Simulation summary

sodium lanthanum technetium oxide Na2LaTcO6 (space group P21, no. 4) / r2SCAN with independent particles and HSE06's gap / polarization-dependent absorption edge shift 0.06 eV / electronic contribution to the relative permittivity at the independent-particle level 5.20 / maximum theoretical power conversion efficiency (PCE) of a solar absorber layer 500 nm thick 8.8 % / α(589 nm) 0.00 per μm
LiNbO3-type FeInO3 (10-14) / r2SCAN+U / γ_surf 1.46 J m⁻²
ZrS2 (space group P-3m1) / HSE06+D3 / volume 21.4 A^3/atom
MoNOF7 (space group R3m, no. 160) / r2SCAN+rVV10 / formation energy -2.03 eV/atom
Ti2Nb3Al intermetallic (space group P-3m1, no. 164), (11-20) slab / r2SCAN meta-GGA / γ_surf 2.11 J m⁻²
Be2B2O5 (space group C2, no. 5) / r2SCAN meta-GGA / density ρ 3.12 g cm⁻³ / E_hull (compound itself excluded from the hull) 64 meV per atom / cohesive energy (E_coh) 6.50 eV/atom
vanadium boride VB3 (space group C2/m, no. 12) / r2SCAN meta-GGA / incompressibility 275 GPa
Ga11Ti2V11O48 (space group P1) / r2SCAN meta-GGA / incompressibility 168 GPa
Bi2O2(C2O4) (space group I-42m) / HSE06 with spin-orbit coupling / CBM spin splitting (HSE06) 185 meV / Eg (HSE06+SOC) 3.04 eV / proportion of spin along one axis at the top of the valence band (HSE06 functional) 82 % / spin splitting at the top of the valence band with the HSE06 hybrid functional 2 meV / linear spin-splitting coefficient at the valence band maximum (HSE06) 0.11 eV Å / difference between the minimum direct gap and the fundamental gap (HSE06+SOC) 0.21 eV
Mn3NiSb4 (space group P63/mmc) / r2SCAN meta-GGA / net magnetization 1.34 μB/atom
RbKNi4Co2O12 (space group C2/m, no. 12), temperature: 300 / r2SCAN+U / c-axis lattice thermal conductivity at room temperature from the Boltzmann transport equation with r2SCAN+U 5.14 W m⁻¹ K⁻¹
BaMg2Ag4 intermetallic (space group I4/mmm, no. 139) / r2SCAN meta-GGA / shear modulus 21 GPa / Young's modulus (Y) 55 GPa
MgAlSbTe (space group R3m, no. 160) / r2SCAN+rVV10 / volume 31.2 A^3/atom
ZnAlON (space group Pmc21, no. 26), temperature: 300, grain: 20 / Boltzmann equation in PET-MAD, on a structure that the potential relaxed and DFT didn't / mean phonon thermal conductivity κph at room temperature and 20 nm grain size from the Boltzmann transport equation with a machine-learned interatomic potential 6.67 W m⁻¹ K⁻¹
Hf2Ti2N3Cl2 (space group P-3m1, no. 164) / DFT-LDA / volume 13.0 A^3/atom
strontium calcium oxide SrCaO2 (space group R-3m, no. 166), temperature: 300, grain: 20 / r2SCAN meta-GGA / lattice thermal conductivity along the c axis at room temperature (BTE, r2SCAN) 8.34 W m⁻¹ K⁻¹
copper zinc sulfide CuZnS2 (space group R3m, no. 160) / r2SCAN meta-GGA / volume 18.4 A^3/atom
K2Ca6Si4O15 (space group P2/c, no. 13) / r2SCAN meta-GGA / density ρ 3.17 g cm⁻³ / E_hull (compound itself excluded from the hull) -5 meV per atom / cohesive energy (E_coh) 5.95 eV/atom
beryllium manganese fluoride BeMnF4 (space group Cmcm, no. 63) / a learned potential, on a structure that the potential relaxed and DFT didn't / MLIP-relaxed volume (no DFT relaxation) 11.75 A^3/atom / ΔEf with both energy and relaxation from an ML potential instead of DFT -3.257 eV/atom / MLIP energy above competing phases (MLIP-relaxed structure, no DFT relaxation) 22 meV per atom
titanium niobium oxide TiNb3O6 (space group R-3, no. 148) / r2SCAN meta-GGA / mean linear thermal expansion coefficient at room temperature within the full quasi-harmonic approximation (r2SCAN) 5.1 ppm/°C / r²SCAN fraction of the positive part of CTE(300 K) compensated by modes with γi < 0 1 %
Rh12Ag3In14 intermetallic (space group P-3m1, no. 164) / Meep, on r2SCAN / dense-line contrast of the mask 96.9 % / best focus (BF) difference between two pitches on the photomask 5.5 nm
cesium magnesium tin telluride Cs2MgSnTe4 (space group I-42m, no. 121) / r2SCAN+rVV10 / volume 38.7 A^3/atom
ZrNbAl6 intermetallic (space group P4/mmm, no. 123), (113) slab / r2SCAN meta-GGA / vacuum work function 3.95 eV
sodium magnesium silver antimonide NaMg4Ag3Sb4 (space group P-43m, no. 215) / r2SCAN+rVV10 / volume 22.8 A^3/atom